LaYAlGaO6 [#146], neutral V_Y, cell size N_atoms = 40 by DFT (PBE) -> avg. 1NN radial relaxation around the defect (+ outward, − inward) 0.258 Å, maximum host-atom displacement 0.289 Å
Sn4S5Se3 [#1], neutral S_i, cell size N_atoms = 24 by PBE+D3(BJ) -> maximum host-atom displacement 0.428 Å
WP2 [Cmc21], (010) surface, 5.6 Å film by DFT (PBE) (remark: doubtful: it includes the strain energy of another functional's geometry) -> surface energy 1.36 J/m2
Cr2S3 (dichromium trisulfide) [#148], neutral V_Cr (site 3 of 3), cell size N_atoms = 30 by DFT (PBE) (remark: doubtful: the moment doesn't fit the electron count, so bands are partly filled on this k-mesh) -> net spin magnetization integrated over the cell 1.706 Bohr magnetons, highest spin magnetic moment among all atomic sites 2.830 Bohr magnetons
BiSbTe2 [#156], In_Sb (site 3 of 3), 1-in-9 replacement by PBE+D3(BJ) (remark: doubtful) -> substitution energy 0.45 eV
Tl2CO [#156], (11-20) facet, thickness t = 5.8 Å by DFT (PBE) -> surface energy 0.63 J/m2
Mo4SSeTe6 [#6], neutral V_Te (site 4 of 6), 24-atom host supercell, chemical potentials taken from the elemental phases by rev-vdW-DF2 -> E_form 2.54 eV
rock-salt TaC [Fm-3m], (110) surface, 4.8 Å film by DFT (PBEsol) -> DOS near EF (about ±0.2 eV) 0.666 states/eV per atom
Ti2HfVO8 [#6] by DFT (PBE) -> highest spin magnetic moment among all atomic sites 0.900 Bohr magnetons, E_mix (ref. TiVO4 and TiHfO4, both Pmn21) 5.685 meV atom⁻¹
In4NP2As [R3m], neutral In vacancy (next to 1 N), 32-atom cell by DFT (PBE) -> theoretical HOMO-LUMO gap 0.000 eV
BaCa2As2 [Cmc21] by SevenNet-l3i5 (machine-learned potential) (remark: without LO-TO splitting) -> highest phonon wavenumber at q = 0 (without LO–TO splitting) 222 1/cm
cubic dititanium carbide, neutral C_i, supercell size: 24 atoms, chemical potential limit: C-rich by DFT-LDA (remark: doubtful: it includes the strain energy of another functional's geometry) -> E_form -2.04 eV
RbBa2PCl2 [#187] by DFT (PBEsol) -> lowest zone-center optical phonon frequency (negative if imaginary) 36.25 1/cm, average high-frequency dielectric constant 4.740
GaN (gallium mononitride), (10-10) thin film, ca. 8 Å thick, outermost gallium exchanged for indium by PBE0@PBE -> IP 5.92 eV
GaAl4Sb5 [#44], (0 1 0) facet, thickness t = 10.9 Å by DFT (PBEsol) -> IP 4.79 eV
CrHfCN [#8], Ge_C, 1-in-8 replacement by DFT (PBE) -> length of lattice vector a 5.524 Å, b lattice parameter 3.188 Å, lattice parameter c 5.358 Å, mean distance between the dopant and its 6 nearest neighbours 2.492 Å, relative variation of the volume per atom 3.368 %